Calculated properties

A surface Cl atom (bonded to 4 Cu; level with the surface's top heavy atom; one of 8 alike) of Cu(100), with half a layer of Cl in fourfold hollows (c(2×2)) was studied in r²SCAN+rVV10, where its d(Cl–Cu) equals 2.43 angstrom.